Simulation summary

Task: estimate the r²SCAN+U and HSE06 result for NiMn2SnO6 in P1.
Answer: wavenumber of the most intense infrared band 480 cm-1, maximum IR mode intensity 1801 km/mol, ΣI_IR 7664 km/mol and ωLO,max 722 cm-1

Task: estimate the r²SCAN+rVV10 and r²SCAN result for Al2TeS2 in I41md, tetragonal.
Answer: wavenumber of the most intense infrared band 359 cm-1, maximum IR mode intensity 1183 km/mol, ΣI_IR 1998 km/mol and ωLO,max 503 cm-1

Q: What does r²SCAN+U and HSE06 give for MgV4O8 in Pm?
A: The wavenumber of the most intense infrared band is 241 cm-1, the maximum IR mode intensity is 2811 km/mol, the ΣI_IR is 16119 km/mol and the ωLO,max is 797 cm-1.

Task: estimate the r²SCAN+U and HSE06 result for Co2MgAgF8 in Amm2, orthorhombic.
Answer: wavenumber of the most intense infrared band 453 cm-1, maximum IR mode intensity 684 km/mol, ΣI_IR 3193 km/mol and ωLO,max 567 cm-1

Q: What does r²SCAN+U and HSE06 give for BaMnB2O6 in R-3, rhombohedral?
A: The wavenumber of the most intense infrared band is 1184 cm-1, the maximum IR mode intensity is 8598 km/mol, the ΣI_IR is 12440 km/mol and the ωLO,max is 1367 cm-1.

Q: What does r²SCAN+U and HSE06 give for CrDyTeO6 in P-31c, trigonal?
A: The wavenumber of the most intense infrared band is 473 cm-1, the maximum IR mode intensity is 2312 km/mol, the ΣI_IR is 6621 km/mol and the ωLO,max is 748 cm-1.

Q: What does r²SCAN give for Ge3As4 in P-43m?
A: The wavenumber of the most intense infrared band is 279 cm-1, the maximum IR mode intensity is 481 km/mol, the ΣI_IR is 677 km/mol and the ωLO,max is 285 cm-1.

Q: What does r²SCAN+rVV10 and r²SCAN give for SbSeS5 in P1, triclinic?
A: The wavenumber of the most intense infrared band is 289 cm-1, the maximum IR mode intensity is 104 km/mol, the ΣI_IR is 643 km/mol and the ωLO,max is 492 cm-1.

Task: estimate the r²SCAN result for Zn2Ge2As3P in C2.
Answer: wavenumber of the most intense infrared band 328 cm-1, maximum IR mode intensity 239 km/mol, ΣI_IR 1342 km/mol and ωLO,max 367 cm-1

Task: estimate the r²SCAN result for BeZnSi2As4 in I-4.
Answer: wavenumber of the most intense infrared band 476 cm-1, maximum IR mode intensity 645 km/mol, ΣI_IR 1783 km/mol and ωLO,max 515 cm-1

Task: estimate the r²SCAN and HSE06 result for AlMnSm3S7 in P63, hexagonal.
Answer: wavenumber of the most intense infrared band 172 cm-1, maximum IR mode intensity 868 km/mol, ΣI_IR 6052 km/mol and ωLO,max 496 cm-1

Task: estimate the r²SCAN+rVV10 and r²SCAN result for PrKSiS4 in P21, monoclinic.
Answer: wavenumber of the most intense infrared band 567 cm-1, maximum IR mode intensity 507 km/mol, ΣI_IR 2234 km/mol and ωLO,max 596 cm-1

Task: estimate the r²SCAN result for BiLaO3 in Pnma, orthorhombic.
Answer: wavenumber of the most intense infrared band 393 cm-1, maximum IR mode intensity 754 km/mol, ΣI_IR 4810 km/mol and ωLO,max 607 cm-1

Q: What does r²SCAN+rVV10 and r²SCAN give for NaCl·2H2O in P21/c?
A: The wavenumber of the most intense infrared band is 3597 cm-1, the maximum IR mode intensity is 620 km/mol, the ΣI_IR is 4597 km/mol and the ωLO,max is 3690 cm-1.

Task: estimate the r²SCAN result for SrBiO2(NO3) in Cm.
Answer: wavenumber of the most intense infrared band 311 cm-1, maximum IR mode intensity 1274 km/mol, ΣI_IR 5023 km/mol and ωLO,max 1490 cm-1

Q: What does r²SCAN and HSE06 give for α-CuN2O6?
A: The wavenumber of the most intense infrared band is 1282 cm-1, the maximum IR mode intensity is 1897 km/mol, the ΣI_IR is 5147 km/mol and the ωLO,max is 1548 cm-1.

Task: estimate the r²SCAN result for Cu2CaO4 in Pmna, orthorhombic.
Answer: wavenumber of the most intense infrared band 660 cm-1, maximum IR mode intensity 786 km/mol, ΣI_IR 2778 km/mol and ωLO,max 715 cm-1

Task: estimate the r²SCAN+rVV10 and r²SCAN result for Zn4TeSe3 in R3m, rhombohedral.
Answer: wavenumber of the most intense infrared band 196 cm-1, maximum IR mode intensity 534 km/mol, ΣI_IR 1318 km/mol and ωLO,max 246 cm-1

Task: estimate the r²SCAN+rVV10 and r²SCAN result for Al2SbAs in P-4m2, tetragonal.
Answer: wavenumber of the most intense infrared band 335 cm-1, maximum IR mode intensity 758 km/mol, ΣI_IR 1170 km/mol and ωLO,max 365 cm-1

Task: estimate the r²SCAN+rVV10 and r²SCAN result for W3Se2S4 in P-6m2, hexagonal.
Answer: wavenumber of the most intense infrared band 253 cm-1, maximum IR mode intensity 31.2 km/mol, ΣI_IR 47.7 km/mol and ωLO,max 433 cm-1

Q: What does r²SCAN+rVV10 and r²SCAN give for Ba3SeS2 in Immm?
A: The wavenumber of the most intense infrared band is 157 cm-1, the maximum IR mode intensity is 489 km/mol, the ΣI_IR is 1870 km/mol and the ωLO,max is 242 cm-1.

Q: What does r²SCAN and HSE06 give for Ru3Ca2O8 in C2/m, monoclinic?
A: The wavenumber of the most intense infrared band is 532 cm-1, the maximum IR mode intensity is 2045 km/mol, the ΣI_IR is 12833 km/mol and the ωLO,max is 708 cm-1.

Task: estimate the r²SCAN+rVV10 and r²SCAN result for YKGeS4 in P21, monoclinic.
Answer: wavenumber of the most intense infrared band 240 cm-1, maximum IR mode intensity 371 km/mol, ΣI_IR 1994 km/mol and ωLO,max 448 cm-1

Q: What does r²SCAN+rVV10 and r²SCAN give for Cs2SiP2 in Ibam?
A: The wavenumber of the most intense infrared band is 414 cm-1, the maximum IR mode intensity is 1225 km/mol, the ΣI_IR is 1783 km/mol and the ωLO,max is 482 cm-1.